DFT results

Crystal; Space group; Method; Volume per atom [Å3/atom]
monoclinic RbPa2SbS8; Cm; r²SCAN+rVV10; 25.3
trigonal Na2CeP2; P-3m1; DFT-r2SCAN; 23.8
Cr2PaNpO8; C2; r²SCAN+U; 11.7
PdNTe; P21/c; r²SCAN+rVV10; 22.2
La2Cu3Si3; Amm2; DFT-r2SCAN; 18.7
orthorhombic La6AuIn3; Pnnm; DFT-r2SCAN; 32.5
monoclinic SrCaCu2H6; C2/c; DFT-r2SCAN; 12.1
tetragonal Na2Ti2As2O; I4/mmm; DFT-r2SCAN; 18.0
tetragonal Ti2SiAsTe2; P-4m2; r²SCAN+rVV10; 21.0
TiSnGeO6; P-31c; DFT-r2SCAN; 10.5
tetragonal GdAuTe2; P-42_1m; r²SCAN+rVV10; 28.7
orthorhombic Fr3MoS4; Pmmn; r²SCAN+rVV10; 35.9
tetragonal Ta5Ga3; I4/mcm; DFT-r2SCAN; 16.6
tetragonal YPtSi3; I4mm; DFT-r2SCAN; 17.3
CaLaPt2; Fm-3m; DFT-r2SCAN; 22.7
rhombohedral Y8PtSe3S4; R-3m; DFT-r2SCAN; 22.8